{"compound": "clean Ru(0001)", "system": "reaction HfCp(NMe2)3 → Hf(C5H5)(NMe2)2* + NMe2* (HfCp(NMe2)3 = (cyclopentadienyl)tris(dimethylamido)hafnium) at a full inhibitor layer of trimethylamine (bound by NMe3 → C3H8N* + ½ H2; 3.2 per nm²), less one molecule per cell,, supercell area 1.57 nm², p_gas = 10 Pa", "method": "transition-state theory on optB88-vdW//r²SCAN+rVV10", "remark": "not checked against measurements; an unconfirmed saddle; the inhibitors move aside, over an unknown barrier; the product can fall back, so it assumes a further step that takes 1 s; with estimated vibrations", "log10 of the net turnover frequency in s⁻¹ at 150 °C, neglecting competing reactions": -33.1, "log10 of the net turnover frequency in s⁻¹ at 250 °C, neglecting competing reactions": -30.7, "log10 of the net turnover frequency in s⁻¹ at 350 °C, neglecting competing reactions": -29.0}
{"compound": "clean W(110)", "system": "reaction HfCpCl3 → C5H4Cl3Hf* + H* (by C-H scission; HfCpCl3 = trichloro(cyclopentadienyl)hafnium) at a full inhibitor layer of acetylacetone (enol) (bound by Hacac → C5H7O2* + ½ H2; 2.7 per nm²), supercell area 1.48 nm², p_gas = 10 Pa", "method": "transition-state theory on optB88-vdW//r²SCAN+rVV10", "remark": "not checked against measurements; assumes that the H is carried off; with estimated vibrations", "log10 of the net turnover frequency in s⁻¹ at 150 °C, neglecting competing reactions": -32.0, "log10 of the net turnover frequency in s⁻¹ at 250 °C, neglecting competing reactions": -26.2, "log10 of the net turnover frequency in s⁻¹ at 350 °C, neglecting competing reactions": -22.3}
{"compound": "a-Ta2O5 with an OH site density of 4.7 sites/nm²", "system": "reaction HfI4 → HfI3* + I*, supercell area 1.27 nm², p_gas = 10 Pa", "method": "transition-state theory on ωB97M-V//r²SCAN+rVV10", "remark": "r2SCAN+rVV10 missed its lab check on sticking probabilities; a lower path may exist; includes a surface proton's move; one patch of a glass that a learned potential made; the product can fall back, so it assumes a further step that takes 1 s; the saddle covers only part of the step; the slab has a lower form; with estimated vibrations", "log10 of the net turnover frequency in s⁻¹ at 150 °C, neglecting competing reactions": -5.5, "log10 of the net turnover frequency in s⁻¹ at 250 °C, neglecting competing reactions": -4.8, "log10 of the net turnover frequency in s⁻¹ at 350 °C, neglecting competing reactions": -4.2, "log10 of the net turnover frequency in s⁻¹ at 450 °C, neglecting competing reactions": -3.9}
{"compound": "pristine Si–Co–Si trilayer-terminated CoSi2(111)", "system": "reaction SiMe3(NMe2) → C5H14NSi* + H* (by C-H scission; SiMe3(NMe2) = (dimethylamino)trimethylsilane), supercell area 1.10 nm², p_gas = 10 Pa", "method": "transition-state theory on rev-vdW-DF2//r²SCAN+rVV10", "remark": "this method missed its lab check on sticking probabilities; assumes that the H is carried off", "log10 of the net turnover frequency in s⁻¹ at 150 °C, neglecting competing reactions": 3.4, "log10 of the net turnover frequency in s⁻¹ at 250 °C, neglecting competing reactions": 2.7, "log10 of the net turnover frequency in s⁻¹ at 350 °C, neglecting competing reactions": 2.3, "log10 of the net turnover frequency in s⁻¹ at 450 °C, neglecting competing reactions": 2.0}
{"compound": "amorphous HfO2 with 6.7 OH per nm²", "system": "reaction O-H* + HfI4 → O-HfI3* + HI, 1.19 nm² cell, gas at 10 Pa", "method": "transition-state theory on HSE06-D3(BJ)//r²SCAN+rVV10", "remark": "r2SCAN+rVV10 missed its lab check on sticking probabilities; one patch of a glass that a learned potential made; with estimated vibrations", "log10 of the net turnover frequency in s⁻¹ at 150 °C, neglecting competing reactions": 2.7, "log10 of the net turnover frequency in s⁻¹ at 250 °C, neglecting competing reactions": 3.9, "log10 of the net turnover frequency in s⁻¹ at 350 °C, neglecting competing reactions": 3.9, "log10 of the net turnover frequency in s⁻¹ at 450 °C, neglecting competing reactions": 3.9}
{"compound": "clean Mo(110)", "system": "reaction Ti(NMe2)4 → Ti(NMe2)3* + NMe2* (Ti(NMe2)4 = tetrakis(dimethylamido)titanium), supercell area 1.12 nm², p_gas = 10 Pa", "method": "transition-state theory on rev-vdW-DF2//r²SCAN+rVV10", "remark": "this method missed its lab check on sticking probabilities; the product can fall back, so it assumes a further step that takes 1 s; with estimated vibrations", "log10 of the net turnover frequency in s⁻¹ at 150 °C, neglecting competing reactions": -3.5, "log10 of the net turnover frequency in s⁻¹ at 250 °C, neglecting competing reactions": -2.9, "log10 of the net turnover frequency in s⁻¹ at 350 °C, neglecting competing reactions": -2.5, "log10 of the net turnover frequency in s⁻¹ at 450 °C, neglecting competing reactions": -2.2}
{"compound": "a-Si3N4 slab terminated by NH2 (4.3 nm⁻²) and NH (4.3 nm⁻²)", "system": "reaction N-H* + Ru(tmm)(CO)3 → N-Ru(CO)3(tmm·H)* (Ru(tmm)(CO)3 = tricarbonyl(trimethylenemethane)ruthenium), supercell area 1.16 nm², p_gas = 10 Pa", "method": "transition-state theory on rev-vdW-DF2//r²SCAN+rVV10", "remark": "this method missed its lab check on sticking probabilities; its edge-sharing tetrahedra may be unusually reactive; one patch of a glass that a learned potential made; the adsorbed and transition states count from slightly different forms of the surface; the product can fall back, so it assumes a further step that takes 1 s; the reference surface relaxed to a lower form; the saddle may be that of another motion; the slab has a lower form; with estimated vibrations", "log10 of the net turnover frequency in s⁻¹ at 150 °C, neglecting competing reactions": -10.9, "log10 of the net turnover frequency in s⁻¹ at 250 °C, neglecting competing reactions": -11.4, "log10 of the net turnover frequency in s⁻¹ at 350 °C, neglecting competing reactions": -11.8, "log10 of the net turnover frequency in s⁻¹ at 450 °C, neglecting competing reactions": -12.0}
{"compound": "a-Al2O3 with an OH site density of 7.2 sites/nm²", "system": "reaction [C4H9O3P]H* + Ru(EtCp)2 → [C4H9O3P]Ru(EtCp)* + EtCpH (Ru(EtCp)2 = bis(ethylcyclopentadienyl)ruthenium) at a full inhibitor layer of butylphosphonic acid (bound by BuPO3H2 + OH* → PC4H10O3* + H2O; 5.4 per nm²), less one molecule per cell,, supercell area 1.11 nm², p_gas = 10 Pa", "method": "transition-state theory on r²SCAN+rVV10", "remark": "not checked against measurements; one patch of a glass that a learned potential made; the reference layer relaxed to a lower form; the slab has a lower form; with estimated vibrations", "log10 of the net turnover frequency in s⁻¹ at 150 °C, neglecting competing reactions": -20.6, "log10 of the net turnover frequency in s⁻¹ at 250 °C, neglecting competing reactions": -17.1, "log10 of the net turnover frequency in s⁻¹ at 350 °C, neglecting competing reactions": -14.8}
{"compound": "a-SiO2 with an OH site density of 4.1 sites/nm²", "system": "reaction OH* + nPrCOOH → C4H7O2* + H2O (nPrCOOH = butanoic acid), supercell area 1.45 nm², p_gas = 10 Pa", "method": "transition-state theory on rev-vdW-DF2//r²SCAN+rVV10", "remark": "this method missed its lab check on sticking probabilities; one patch of a glass that a learned potential made; the slab has a lower form", "log10 of the net turnover frequency in s⁻¹ at 150 °C, neglecting competing reactions": 0.2, "log10 of the net turnover frequency in s⁻¹ at 250 °C, neglecting competing reactions": -0.1, "log10 of the net turnover frequency in s⁻¹ at 350 °C, neglecting competing reactions": -0.3, "log10 of the net turnover frequency in s⁻¹ at 450 °C, neglecting competing reactions": -0.5}
{"compound": "clean Cu(111)", "system": "reaction [C4H8S]H* + RuO4 → [C4H8S]ORuO2(OH)* at a full inhibitor layer of butanethiol (bound by BuSH → C4H9S* + ½ H2; 6.1 per nm²), supercell area 1.48 nm², p_gas = 10 Pa", "method": "transition-state theory on rev-vdW-DF2//r²SCAN+rVV10", "remark": "not checked against measurements; an unconfirmed saddle; the adsorbed precursor is ionized, so this holds only at about one per cell; with estimated vibrations", "log10 of the net turnover frequency in s⁻¹ at 150 °C, neglecting competing reactions": -5.1, "log10 of the net turnover frequency in s⁻¹ at 250 °C, neglecting competing reactions": -4.1, "log10 of the net turnover frequency in s⁻¹ at 350 °C, neglecting competing reactions": -5.0}
{"compound": "bare TiN(100)", "system": "reaction [C5H7O2]* + Mo(NMe2)4 → NMe2* + [C5H7O2]Mo(NMe2)3* (Mo(NMe2)4 = tetrakis(dimethylamido)molybdenum) at a full inhibitor layer of acetylacetone (enol) (bound by Hacac → C5H7O2* + ½ H2; 3.4 per nm²), 1.78 nm² cell, gas at 10 Pa", "method": "transition-state theory on rev-vdW-DF2//r²SCAN+rVV10", "remark": "not checked against measurements; a structure isn't fully relaxed; from a constrained structure, not a true saddle; its electronic state is in doubt; the final products' energy is unknown; with estimated vibrations", "log10 of the net turnover frequency in s⁻¹ at 150 °C, neglecting competing reactions": -54.7, "log10 of the net turnover frequency in s⁻¹ at 250 °C, neglecting competing reactions": -45.5, "log10 of the net turnover frequency in s⁻¹ at 350 °C, neglecting competing reactions": -39.3}
{"compound": "bare Co(0001)", "system": "reaction [C4H7O]* + Ru(EtCp)2 → EtCp* + [C4H7O]Ru(EtCp)* (Ru(EtCp)2 = bis(ethylcyclopentadienyl)ruthenium) at a full inhibitor layer of butanal (bound by butanal → C4H7O* + ½ H2; 6.1 per nm²), 1.47 nm² cell, gas at 10 Pa", "method": "transition-state theory on optB88-vdW//r²SCAN+rVV10", "remark": "not checked against measurements; a structure isn't fully relaxed; a surface atom is drawn up, over an unknown barrier; from a constrained structure, not a true saddle; the final products' energy is unknown; with estimated vibrations", "log10 of the net turnover frequency in s⁻¹ at 150 °C, neglecting competing reactions": -94.7, "log10 of the net turnover frequency in s⁻¹ at 250 °C, neglecting competing reactions": -76.9, "log10 of the net turnover frequency in s⁻¹ at 350 °C, neglecting competing reactions": -64.7}